Ti2NbV2Fe in C2/m, No. 12, (100) plane strained biaxially by -4.5%, remaining dimensions unchanged by HSE -> energy relative to the unstrained cell 88.44 meV/atom, mean in-plane stress, positive in tension -23.37 GPa
Sr2CoZnO2Se2 in P3m1, No. 156, under uniaxial strain of -1% in the [11-20] direction by GGA-PBEsol (remark: not the ground state) -> energy relative to the unstrained cell 0.443 meV/atom, uniaxial stress, positive in tension -0.763 GPa
MnCo2Sn in Fm-3m, -3% uniaxial strain along [110] by HSE (remark: doubtful) -> energy relative to the unstrained cell 8.053 meV/atom, uniaxial stress, positive in tension -5.317 GPa
Mg2ScPd2 in C2/m, No. 12, under uniaxial strain of +0.8% in the [001] direction by HSE -> energy relative to the unstrained cell 0.100 meV/atom, uniaxial stress, positive in tension 0.070 GPa
Fr2AgAsCl6 in Fm-3m, No. 225, (001) plane strained biaxially by +2.4%, remaining dimensions unchanged by GGA-PBEsol -> energy relative to the unstrained cell 6.421 meV/atom, mean in-plane stress, positive in tension 1.404 GPa
Be2SeTe in I-42d, No. 122, +0.75% biaxial strain parallel to (100) by OFR2 -> energy relative to the unstrained cell 0.788 meV/atom, mean in-plane stress, positive in tension 0.882 GPa
VAu4 in I4/mmm, No. 139, -3% biaxial strain parallel to (001) by r²SCAN (remark: doubtful) -> energy relative to the unstrained cell 12.24 meV/atom
Hg2GeSiAs4 in I-4, +1% uniaxial strain along [001] by HSE -> energy relative to the unstrained cell 0.423 meV/atom, uniaxial stress, positive in tension 0.571 GPa